## single C atom inserted into amorphous Ta50C25N25, mean over cells
r2SCAN on a learned potential's geometries results
remark: a learned potential made the glass; too high, as those sites weren't relaxed in DFT
median site-energy offset above the most stable site, excluding it: 3.04 eV